alpha-germanium, P–Sb complex (P_{Ge}–Sb_{Ge}), most stable geometry for each charge state | DD-r2SCAN (remark: the pair may not be bound) | elastic dipole P at charge +2, Fermi level at the valence band maximum, with P_ij = P δ_ij (positive for expansion of the host) 5.2 eV
amorphous multicomponent oxide with In, Ga and Zn cations in a mole ratio of 2:1:3, In atom (with a share of the trapped electrons; neighbours O at 2.23, 2.25, 2.32 and 2.40 Å; nearest metal Zn at 2.98 Å; 1.75 Å from the defect) at an O vacancy holding one H (charge -1; as H on metal; the missing O was bonded to 2 In and 2 Zn; nearest metals Zn at 1.5 Å, In at 1.7 Å, Zn at 2.1 Å, In at 2.5 Å and In at 3.5 Å) | r²SCAN (remark: not checked against measurements; a learned potential made the glass; it may ionize in a larger cell; metals trap two of the electrons, and in HSE06 such forms are almost never as stable as charge +1; without the cell's charged background, about 0.2 eV higher per unit of positive charge; with the core hole its sign may differ) | In 1s XPS binding energy shift (initial-state approximation) referenced to the mean of all In sites in the defect-free film 0.19 eV | In 1s binding energy shift without final-state effects, relative to the same atom in the absence of the defect -0.23 eV
Re(0001) (clean surface), C atom (in C3H9Si; bonded to 3 H and Si, and to Re of the surface) of the adsorbed product of the step SiMe3(NMe2) → SiMe3* + NMe2*, adsorbed at an areal density of 0.95/nm² | r2SCAN ΔSCF on r2SCAN+rVV10 geometries (remark: not checked against measurements; the product may have lower forms) | core-level C 1s binding-energy shift (relative to C bonded to 3 H and Si in gaseous SiMe3(NMe2), after adding the adsorbate-free surface's work function) -0.96 eV | initial-state C 1s CLS (ref.: C bonded to 3 H and Si in gas-phase DMATMS, work function Φ of the adsorbate-free surface added) 1.84 eV | relaxation contribution to the C 1s XPS chemical shift (referenced to C with 3 H and one Si as bonded neighbors in TMSDMA vapor, work function of the surface before adsorption added) -2.80 eV
fluorinated (-111) surface of monoclinic HfO2 with 18.3 F atoms per nm², surface Hf atom (bonded to 3 O, 4 F and H; 2.2 Å below the adsorbate-free surface's top heavy atom) beside intact adsorbed SiH3(NiPr2), adsorbed at an areal density of 0.76/nm² | PBEsol ΔSCF on r2SCAN+rVV10 geometries (remark: its lab check passed, but had no case like this; the surface is metastable, as it has a lower form; a bond of the surface opens; less sure, as electrons probably drifted into a level that the hole pulls down; less sure for a transition metal in a compound) | Hf 4f7/2 binding energy shift relative to the substrate peak 0.64 eV
yttrium aluminum garnet (YAG), interstitial Fe | HSE06 (remark: a lower state may be missing; less sure for a partly filled d or f shell; the host's gap may be too narrow; this method missed its lab check) | transition level ε(-/0) measured from the VBM 6.09 eV | transition level ε(-/0) measured down from the CBM 0.20 eV
reconstructed clean β-Si3N4(0001) surface after adsorption of 4.0 H/nm², 1.50 nm² supercell | r2SCAN+rVV10 (remark: from a provisional projection) | baseline mean ICOHP per surviving Si–N back bond, prior to modification, surface Si that goes on to bond 1 added H -9.23 eV | average Si-N back-bond ICOHP after surface modification (unbroken bonds, surface Si with 1 added H) -7.48 eV
the reaction cyclo[CCCHCHCHCH]* → CCHCHCHCHC* on Si-terminated Mo5Si3(110) | RPBE//rev-vdW-DF2 | forward activation barrier from the adsorbed reactant 1.77 eV
Si2N2O in the amorphous state, reaction Si-N + CH3OH → Si-OCH3 + H-N of one molecule with one Si-N bond, at the TS of a bond of 1.69 Å taken as typical, attacked Si having 1 O and 3 N neighbours, leaving N having 3 Si neighbours at 90° and 156° from the bond | r2SCAN+rVV10 (remark: a learned potential made the glass; the attacked bond doesn't fully break) | imaginary-mode wavenumber with the rest of the host held rigid 707 cm-1 | Si···N separation of the attacked centre and the leaving atom 1.83 Å | distance between the attacked Si and the O of the molecule 1.92 Å | internuclear distance r from the transferred H to the O of the attacking molecule 1.28 Å | d(N_leaving–H_transferred) 1.22 Å